First-principles data

Within r2SCAN+rVV10, tetraisopropoxohafnium adsorbed on a full inhibitor layer of acetic acid (bound by AcOH + OH* → C2H3O2* + H2O; 3.4 per nm²) on amorphous SiO₂ surface with an OH density of 4.1 nm⁻² (1.45 nm² supercell) (remark: not checked against measurements; one patch of a glass that a learned potential made; the slab has a lower form) is found to have a molecular adsorption energy (negative if bound) of -1.66 eV.
A vacancy on the O sublattice of ZnInGaO₄ (space group R3m, No. 160) (ordered crystal model, uncharged defect, O site in a 1 Ga/3 Zn coordination shell) was studied in HSE06 hybrid DFT (remark: its small supercell probably lowers the symmetry; a lower structure may have been missed; this charge state may not be the stable one), where its distance from the vacant site to Zn (the 2 nearest Zn) equals 1.76 Å, its distance from the vacant site to Zn (the 3rd nearest Zn) equals 1.78 Å and its distance from the vacant site to Ga (the nearest Ga) equals 2.22 Å.